{"formula": "VAu2", "sg": "Cmcm", "xc": "DFT (PBEsol)", "local spin moment on V [μ_B]": 1.68}
{"formula": "layered LiVO₂", "sg": "#166", "xc": "DFT-LDA", "local spin moment on V [μ_B]": 0.00}
{"formula": "rock-salt VN", "sg": "Fm-3m", "xc": "vdW-DF-cx", "local spin moment on V [μ_B]": 0.00}
{"formula": "C15 ZrV₂", "xc": "RPBE", "local spin moment on V [μ_B]": 0.00}